DFT results

## Nb$_{5}$Se$_{4}$ (I4/m)
MS0 results
density of states within about 0.4 eV of the Fermi level: 0.512 states/eV per atom

## YIn7P8 (Fmmm), close pair
HSE06 results
density of states within about 0.4 eV of the Fermi level: 0.346 states/eV per atom

## SnGeIn$_{4}$Se$_{8}$ (R3m), neutral selenium-site vacancy (next to 1 Ge, 2 In and 1 Sn), 28 atoms per supercell
r²SCAN results
density of states within about 0.4 eV of the Fermi level: 0.252 states/eV per atom

## Sr$_{2}$Ag$_{3}$GaAl$_{4}$ (P-4m2), neutral native gallium interstitial, 30 atoms per supercell
r²SCAN results
density of states within about 0.4 eV of the Fermi level: 0.380 states/eV per atom

## SrPd2Ga3 (P6/mmm), Zr substituting for Sr, 16.7% Zr
PBEsol results
density of states within about 0.4 eV of the Fermi level: 0.466 states/eV per atom

## Fe$_{3}$ZnAl$_{4}$ (P4/mmm)
PBEsol results
density of states within about 0.4 eV of the Fermi level: 0.819 states/eV per atom
largest spin moment on one atom: 0.000 μB

## La$_{2}$AlSi (Pmc2$_{1}$), germanium substitutional on silicon, 1 of 8 replaced
PBEsol results
density of states within about 0.4 eV of the Fermi level: 0.914 states/eV per atom

## Ti$_{5}$Nb$_{3}$C$_{4}$ (Cm)
r²SCAN results
density of states within about 0.4 eV of the Fermi level: 0.606 states/eV per atom

## Ag$_{2}$Al$_{3}$ (C2/m)
PBEsol results
density of states within about 0.4 eV of the Fermi level: 0.333 states/eV per atom

## Hf$_{5}$Zr$_{3}$N$_{2}$ (C2/c), neutral oxygen at an interstitial site, 40 atoms per supercell
HSE06 results
density of states within about 0.4 eV of the Fermi level: 0.640 states/eV per atom

## Ta$_{3}$TiV$_{2}$C$_{6}$ (P3m1), neutral tantalum-site vacancy (site 3 of 3), 48 atoms per supercell
HSE06 results
density of states within about 0.4 eV of the Fermi level: 0.250 states/eV per atom

## Pd$_{4}$NiCuSn$_{2}$ (Pmmm)
r2SCAN+SOC results
density of states within about 0.4 eV of the Fermi level: 0.384 states/eV per atom

## BaAu$_{2}$GaGe (Cmme), indium substitutional on gallium, 1 of 6 replaced
SG4 results
density of states within about 0.4 eV of the Fermi level: 0.504 states/eV per atom

## β-PdCu, molybdenum substitutional on palladium, 1 of 16 replaced
vdW-DF-C09 results
density of states within about 0.4 eV of the Fermi level: 0.657 states/eV per atom

## Mn$_{5}$B$_{3}$ (Fmmm), neutral boron-site vacancy (10-fold site), 32 atoms per supercell
r2SCAN+rVV10 results
density of states within about 0.4 eV of the Fermi level: 0.506 states/eV per atom
spin polarisation near the Fermi level: 21.87 %
net spin moment of the cell: 35.37 μB
largest spin moment on one atom: 2.464 μB

## La$_{2}$Pt$_{2}$Ge$_{3}$ (P2$_{1}$/m), calcium substitutional on lanthanum (9-fold site), 1 of 8 replaced
r2SCAN+SOC results
density of states within about 0.4 eV of the Fermi level: 0.382 states/eV per atom

## Pt$_{3}$Pd$_{7}$ (P-1)
optB88-vdW results
density of states within about 0.4 eV of the Fermi level: 1.649 states/eV per atom

## TaMo3 (P4/nmm), W substituting for Ta, 1 in 8
HSE06 results
density of states within about 0.4 eV of the Fermi level: 0.358 states/eV per atom

## Zr$_{2}$S (P-3m1)
r2SCAN+SOC results
density of states within about 0.4 eV of the Fermi level: 0.431 states/eV per atom

## Zr$_{2}$TaWC$_{4}$ (P2/m)
HSE06 results
density of states within about 0.4 eV of the Fermi level: 0.246 states/eV per atom

## CuFeSb (R3m), cobalt substitutional on copper (8-fold site), 1 of 8 replaced
HSE06 results
density of states within about 0.4 eV of the Fermi level: 0.306 states/eV per atom
spin polarisation near the Fermi level: -12.94 %
largest spin moment on one atom: 3.168 μB

## NbCo2 (Fd-3m), Cr substituting for Nb, 1 in 8
HSEsol results
density of states within about 0.4 eV of the Fermi level: 0.521 states/eV per atom
spin polarisation near the Fermi level: -0.13 %
largest spin moment on one atom: 3.554 μB

## V2Al3 (C2/m), neutral Al vacancy (14-fold site), 30-atom cell
LDA results
density of states within about 0.4 eV of the Fermi level: 0.664 states/eV per atom

## B$_{3}$NPAs (Cm), neutral boron-site vacancy (next to 2 N), 24 atoms per supercell
HSE06 results
density of states within about 0.4 eV of the Fermi level: 0.122 states/eV per atom

## dihafnium silicide (I4/mcm), nickel substitutional on hafnium, 25% Ni-doped
SCAN results
density of states within about 0.4 eV of the Fermi level: 0.660 states/eV per atom

## SrAuSbSe$_{3}$ (P2$_{1}$/m)
LDA results
density of states within about 0.4 eV of the Fermi level: 0.101 states/eV per atom

## CaNbSi2O7 (C2)
r²SCAN results
density of states within about 0.4 eV of the Fermi level: 0.470 states/eV per atom

## La$_{3}$GeSe$_{2}$ (Immm)
r²SCAN results
density of states within about 0.4 eV of the Fermi level: 0.351 states/eV per atom

## face-centered cubic metallic rhodium, ruthenium substitutional, 1 of 27 replaced
PBEsol results
density of states within about 0.4 eV of the Fermi level: 1.314 states/eV per atom

## Nb13Rh3 (Amm2)
r2SCAN+D3(BJ)-ATM results
density of states within about 0.4 eV of the Fermi level: 0.798 states/eV per atom

## Ca$_{2}$AuGe$_{2}$ (C2/m), strontium substitutional on calcium (11-fold site), 1 of 12 replaced
HSE06 results
density of states within about 0.4 eV of the Fermi level: 0.241 states/eV per atom

## Au$_{4}$In$_{5}$Sn$_{3}$ (Fmm2)
HSE12s results
density of states within about 0.4 eV of the Fermi level: 0.300 states/eV per atom